DFT results

## the third intermediate in the aqueous cleavage of the Si-N bond of Si(NHSiH3)(OH)2-NHSiH3 (a cluster model of silicon nitride) by HF with H3O⁺, 3 further explicit waters, etchant at 1 mol/L, its parts already together, associative path; at this point: adduct
ωB97M-V/SMD//B3LYP-D4 results
Si-N Wiberg bond order (bond to the leaving group): 0.45
IAO charge on the central Si atom: 1.88 e
intrinsic atomic orbital (IAO) charge of the departing nitrogen: -0.93 e
Si-F Wiberg bond order (new bond): 0.58

## the gas-phase insertion ScBr3 + SiHCl → Sc(SiHBrCl)Br2
ωB97M-V//ωB97X-D3(BJ) results
remark: this method missed its lab check on transition metals' reaction enthalpies; a species has a lower isomer; the bond is only partly broken in the product
ΔrH(298 K): -128.3 kJ mol⁻¹
Gibbs free energy change for the reaction at 100 °C and 1 bar: -69.2 kJ mol⁻¹
Gibbs free energy change for the reaction at 200 °C and 1 bar: -52.8 kJ mol⁻¹
Gibbs free energy change for the reaction at 300 °C and 1 bar: -36.4 kJ mol⁻¹
Gibbs free energy change for the reaction at 400 °C and 1 bar: -20.2 kJ mol⁻¹

## bromine-doped c-ZnS (F-43m) (Br on 6.25% of S sites, 1.6×10²¹ Br atoms per cm³), periodic array of neutral dopants, at the undoped r2SCAN lattice, no spin-orbit coupling
LAK on r²SCAN geometries results
remark: the same calculation in HSE06 missed its lab check; the sampled k-points may miss some valleys
m*_opt (electrons): 0.511 m_0
bare plasma energy: 2.07 eV

## reaction SiH2Cl2* → SiH2Cl* + Cl* on Si-terminated CoSi2(111) precovered with 2.7 Me-amd per nm², 1.49 nm² cell, Me-amd: N,N'-dimethylacetamidinate
rev-vdW-DF2 results
remark: this method missed its lab check on clean surfaces' barriers; the layer has a lower arrangement that the search missed; the barrier may be too low, as DFT didn't follow the whole path
Ea from the adsorbed reactant: 0.19 eV